Simulation summary

compound & symmetry & case & method & result \\
\hline
MgHf3Pt2 & Pmc2_1, orthorhombic & - & r²SCAN & ρ 13.17 g/cm³; energy relative to competing phases 28 meV atom⁻¹; cohesive energy of the solid 6.18 eV per atom; N(EF) 0.59 per eV per atom \\
HgZnTe2 & I-42d, tetragonal & - & the study of doping limits (r²SCAN+rVV10, against HSE06's band edges) & EF − EV at the p-type doping limit -0.40 eV; n-type pinning energy below the CBM 0.07 eV; lower of the n-type and p-type doping limits -0.40 eV \\
Bi2WO6 & Aea2, orthorhombic & - & r²SCAN+rVV10 & hole polaron level above the VBM 1.07 eV; EST(h⁺) 0.355 eV \\
orthorhombic LiMgN & - & - & r²SCAN+rVV10 & enthalpy of formation -0.81 eV per atom \\
Cd4SeS3 & P-43m, cubic & - & r²SCAN & ε_elec from r2SCAN 5.75 \\
Nb5Pd4P4 & I4/m & - & r²SCAN, Reuss's bound at 300 K & bulk modulus (Reuss bound) at 300 K calculated with r²SCAN 190.7 GPa \\
MgCdSe2 & P-4m2 & - & r²SCAN & atomic volume 27.6 A^3/atom \\
Fe2Co5Sn(0 4 1) surface & Pbam, orthorhombic & - & r²SCAN & vacuum work function 4.71 eV \\
Zr12Al12C4S & F-43m, cubic & NM calculation & r²SCAN & enthalpy of formation -0.66 eV per atom \\
alpha-Bi2Mo3O12 & - & - & r²SCAN & modulus of rigidity 29 GPa; tensile modulus 73 GPa \\
Ca2Rh2Al & Immm & - & r²SCAN & compression modulus 80 GPa \\
brannerite-type CdV2O6 & C2/m, monoclinic & - & r²SCAN & modulus of rigidity 45 GPa; tensile modulus 114 GPa \\